Computed values

[r2SCAN+rVV10 with HSE06 band edges] ZnSnAs₂ (110) [I4̄2d] deposited on CdSe (110) [F4̄3m] (remark: not checked against measurements): valence offset (film less substrate) = 0.86 eV, conduction offset (film less substrate) = 0.11 eV
[r2SCAN+rVV10] Ti (101̄0) [P6₃/mmc] grown on AcOCl (001) [P4/nmm]: shortest distance across = 2.56 Å, interface dipole = 1.01 eV
[r2SCAN+rVV10] CuAl₂ (110) [I4/mcm] grown on SnF₄ (001) [I4/mmm] (remark: this method failed a lab check: work of separation): work of separation = 2.05 J/m²
[r2SCAN with HSE06 band edges] crystalline Ru on amorphous HfSiO4 with 7 O/nm² between them (remark: a learned potential made the glass; doubtful): hole barrier = 2.936 eV
[r2SCAN+rVV10] BAs (110) [F4̄3m] grown on Nb₂O₅ (001) [C2/c]: work of separation = 0.95 J/m², shortest distance across = 1.42 Å, interface dipole = -0.23 eV
[r2SCAN+rVV10] Cu (001) on polar orthorhombic hafnia-structured ZrO₂ (210) (remark: this method failed a lab check: a work of adhesion's change between two substrates): work of separation = 1.17 J/m², work of adhesion (at most twice the metal's surface energy) = 1.17 J/m², contact angle = 115 degrees; vs experimental value: Cu on ZrO2: work of adhesion 0.65 J/m² (liquid metal)
[r2SCAN+rVV10] Fd-3m NdMg2(110) on Fd-3m La2Zr2O7(110) (remark: this method failed a lab check: work of separation): work of separation = 1.01 J/m²
[r2SCAN+rVV10] MgGeP₂ (110) [I4̄2d] deposited on AgAlS₂ (110) [I4̄2d], coincidence cell 3 (remark: this method missed its lab check): valence offset (film less substrate) = 0.75 eV, conduction offset (film less substrate) = -0.09 eV
[r2SCAN+rVV10] NbSe₂/1L ZrNCl contact: unrelaxed work of separation = 0.235 J/m², spacing = 3.374 Å, work function of the contact = 5.778 eV, change of vacuum level on adding the sheet = -0.138 eV
[r2SCAN+rVV10 with HSE06 band edges] WS₂ (0001) [P6₃/mmc] deposited on ZrO₂ (101) [P4₂/nmc]: valence offset (film less substrate) = 2.87 eV, conduction offset (film less substrate) = -1.31 eV
[r2SCAN+rVV10] TiO₂ (110) [P4₂/mnm] grown on AlN (101̄0) [P6₃mc]: work of separation = 2.07 J/m², shortest distance across = 1.75 Å, interface dipole = 0.57 eV
[r2SCAN+rVV10] Imm2 Cu2SnTe3(010) on Ia-3 Mg3P2(110) (remark: this method failed a lab check: work of separation): work of separation = 1.14 J/m²
[DFT-r2SCAN] Y3Ba on amorphous ZrO2 (remark: a learned potential made the glass): work function of the parted electrode = 2.790 eV
[DFT-r2SCAN] largely disordered TlV/amorphous ZrO₂ stack, with 7 O/nm² at the interface (remark: a learned potential made the glass; this method failed its lab check): effective work function = 4.318 eV
[r2SCAN+rVV10] Ag₃Sn (100) [Pmmn] grown on InP (110) [F4̄3m]: shortest distance across = 2.50 Å, interface dipole = -0.10 eV
[r2SCAN+rVV10 with HSE06 band edges] Zr (101̄1) [P6₃/mmc] contact on YCuS₂ (100) [Pnma] (remark: this method failed a lab check: a barrier's change between two metals on one substrate): electron barrier = 0.74 eV, hole barrier = 1.91 eV
[r2SCAN+rVV10 with HSE06 band edges] BaCu₄S₃ (010) [Cmcm] deposited on GaSb (110) [F4̄3m]: valence offset (film less substrate) = -0.14 eV, conduction offset (film less substrate) = 0.11 eV
[dielectric-dependent PBE0] amorphous Al₀.₆Mg₀.₄O₁.₃/1L WS₂ gate stack (remark: a learned potential made the glass; this method failed its lab check): calculated insulator gap = 6.855 eV
[r2SCAN+rVV10 with HSE06 band edges] BiOI/SnSe₂ heterobilayer: electron barrier from the lower sheet into the upper = 0.253 eV
[r2SCAN+rVV10] NbSe₂ (0001) [P6₃/mmc] grown on LaB₆ (111) [Pm3̄m]: work of separation = 0.86 J/m², shortest distance across = 2.33 Å, contact potential = 1.82 eV
[r2SCAN+rVV10] ScPt₃ (100) [Pm3̄m] grown on HfO₂ (001) [P4₂/nmc] (remark: this method failed a lab check: work of separation): work of separation = 1.97 J/m²
[r2SCAN+rVV10] CdS (101̄0) [P6₃mc] grown on SrY₂O₄ (100) [Pnma]: work of separation = 0.53 J/m², shortest distance across = 2.15 Å, interface dipole = 1.30 eV
[r2SCAN+rVV10] P63/mmc C(0001) on Ibam SiS2(100) (remark: this method failed a lab check: work of separation): work of separation = 0.16 J/m²
[DFT-HSE06] F-43m InAs(110) on I-42d AgInSe2(110) (remark: not checked against measurements): valence offset (film less substrate) = 0.49 eV, conduction offset (film less substrate) = -0.11 eV